DFT results

We ran r²SCAN on a Ti2MoSn(100) slab [P4/mmm, no. 123] (a half-occupied layer of MoSn termination above 2 Ti) and found that its outward relaxation of surface Mo atoms relative to the slab center is -0.30 angstrom and its outward relaxation of surface Sn atoms relative to the slab center is -0.01 angstrom.